DFT results

When HfZrS4 (P2/m) (-1% uniaxial strain along [010]) is calculated with SevenNet-0+D3(BJ) (machine-learned potential) (remark: without LO-TO splitting), the top zone-centre optical mode is 339 cm^-1.
We ran HISS on HfNbMoN3 (P312) and found that its density of states within about 0.4 eV of the Fermi energy is 0.126 states/eV per atom.
When SrNaSCl (R3m) is calculated with HSE06 (remark: doubtful: it includes the strain energy of another functional's geometry), the formation enthalpy is -2.02 eV/atom.
When W5GeSi4 (P4/mmm) is calculated with PET-MAD-S 1.6 (machine-learned potential), the formation enthalpy is 0.12 eV/atom.
When Sn2Cs2Br5I (Amm2) is calculated with LDA, the mean atomic volume is 37.6 Å^3/atom.
When AlAuNb (P-6m2) is calculated with PBEsol, the mean atomic volume is 16.6 Å^3/atom.
We ran SevenNet-l3i5 (machine-learned potential) on CuAgAu (Imm2) (remark: doubtful: it relaxed to a cell whose proportions differ from the given one's by over 8%) and found that its minimum optical phonon frequency ω_min at the Γ point (imaginary modes negative) is 84.72 cm^-1.
When GaTiSi (Cmcm) (biaxially strained by +1.2% in the (001) plane) is calculated with r2SCAN+SOC, the density of states within about 0.2 eV of the Fermi energy is 0.489 states/eV per atom, the strain energy Es is 2.940 meV atom⁻¹ and the average in-plane stress (tensile positive) is 2.589 GPa.